[DFT-r2SCAN] MgCdHgSe3 (magnesium cadmium mercury selenide) (Cm): lowest Γ-point phonon frequency excluding acoustic modes (imaginary reported as negative) = 29.27 cm⁻¹, lattice thermal conductivity (κ_xx + κ_yy + κ_zz)/3 at room temperature = 1.554 W/m-K, isotropic average of the lattice thermal conductivity tensor at room temperature in the absence of isotopic disorder = 1.568 W/m-K
[PBEsol+DMFT] CuO (copper monoxide) (P42/mmc), +2.4% [001] uniaxial strain, lateral dimensions fixed: long-time d-shell moment in the paramagnet (maximum over sites) = 0.838 μ_B, instantaneous d-shell moment (maximum over sites) = 0.939 μ_B
[r2SCAN+D3(BJ)-ATM+SOC] In3GaSe4I4 (P1): calculated VBM–CBM gap = 1.41 eV
[v2-sregTM] SiSe2F5 (C2/m), +2.25% shear strain between [100] and [010]: near-Fermi-level density of states (DOS, window half-width ≈ 0.2 eV) = 0.116 states/eV per atom
[DFT-HSE06] Ba2HfS4 (I4/mmm), -1.5% biaxial strain in the (001) plane: calculated lowest direct bandgap = 1.483 eV
[PET-OMat-S (machine-learned potential)] WAg2Ni (Pmmm): lowest Γ-point phonon frequency excluding acoustic modes (imaginary reported as negative) = 59.57 cm⁻¹
[DFT-PBEsol] CaZr2Ir2 (I4/mmm), -3% biaxial strain in the (001) plane: volume = 21.3 Å³/atom
[SevenNet-0 (machine-learned potential)] K3HF2 (Immm): G_VRH = 14.45 GPa, E_Hill = 36.75 GPa, ν (Hill average) = 0.271, longitudinal sound speed in the polycrystalline material = 4.711 km/s, S-wave velocity of the polycrystalline material = 2.639 km/s, Debye temperature derived from elastic moduli = 317.8 K